A Ga substitutional on Si (site 4 of 4) in rhombohedral WSi4C5 in R3m (site fraction 1/16) was studied in PBEsol (remark: doubtful: the cells may differ in a second way, such as a distortion that only some of them made, so their differences needn't come from the stated change), where its ΔE_sub equals 1.83 eV.
Al3Ga3P5As in P1 was studied in HSE06, where its shear modulus (VRH average) equals 52.34 GPa, its VRH Young's modulus equals 130.7 GPa, its mixing enthalpy with respect to C2 Ga6P5As and C2 Al6P5As equals 2.904 meV/atom, its Poisson's ratio (Voigt–Reuss–Hill average) equals 0.248, its empirically estimated Vickers hardness equals 7.903 GPa and its speed of sound (longitudinal, polycrystalline) equals 6.734 km/s.
Within r2SCAN, a neutral Rh-on-Mn antisite in tetragonal Hf2MnRh intermetallic in P4/mmm (supercell size: 32 atoms) is found to have a mean outward relaxation of the nearest neighbours around the defect of 0.050 Å and a largest host-atom relaxation distance of 0.051 Å.
Within MS1, tetragonal Zn2GeSiAs4 in I-4 is found to have an atomic volume of 22.2 A^3/atom.
Within HSE06, a neutral P vacancy (site 1 of 4) in rhombohedral In2GaP3 (indium gallium phosphide) in R3 (supercell size: 24 atoms) is found to have a computed largest spacing between adjacent energy levels near the Fermi level of 0.862 eV and a computed electronic gap between occupied and empty levels of 0.000 eV.
The (010) face of monoclinic BiIn3S6 (bismuth indium sulfide) in P21/m (7.7 Å thick) was studied in PBEsol, where its surface energy per unit area equals 0.43 J/m^2.
tetragonal AgCu4 intermetallic in P4/mmm was studied in LDA (remark: doubtful: it includes the strain energy of another functional's geometry), where its E_form equals 0.06 eV atom⁻¹.
Within r2SCAN, the (101) face of tetragonal Cu8Si (copper silicide) in I4/mmm (13.1 Å thick) is found to have a density of states within about 0.2 eV of the Fermi energy of 0.282 states/eV per atom.
Within optPBE-vdW, the (010) face of orthorhombic Y6RhZn5 intermetallic in Cmmm (22.2 Å thick) is found to have a workfunction of 3.68 eV.
Within PET-OMat-S (machine-learned potential), a vanadium substitutional on Sc (site 1 of 2) in orthorhombic Sc3Te4 (scandium telluride) in Cmmm (site fraction 1/12) is found to have a ΔE_sub of 2.36 eV.
P substituting for O (site 4 of 4) in Ti3GeO8 in P2 (1 in 32) was studied in r2SCAN, where its a equals 4.502 Å, its b equals 5.581 Å, its c-axis lattice parameter equals 4.928 Å, its doped-site bond distance d_avg, averaged over the 3 nearest neighbours equals 2.108 Å and its relative change in volume per atom equals 3.638 %.
Within PET-OMat-S+D3(BJ) (machine-learned potential), monoclinic HfS2Br2 in C2/m is found to have an atomic volume of 25.3 A^3/atom.